crystal & space group & functional & atomic volume [A^3/atom] \\
\hline
ordered Si$_{0.5}$Sn$_{0.25}$Ge$_{0.25}$ & P-4m2 & BLYP & 27 \\
In$_{2}$Al$_{2}$BAs$_{5}$ & Cm & PET-MAD-S 1.6+D3(BJ) (machine-learned potential) & 22 \\
LiCuHgI$_{4}$ & P222 & PET-OMat-S (machine-learned potential) & 36 \\
Pd$_{6}$Si$_{2}$Ge & P-6 & PET-OMAD-S (machine-learned potential) & 14 \\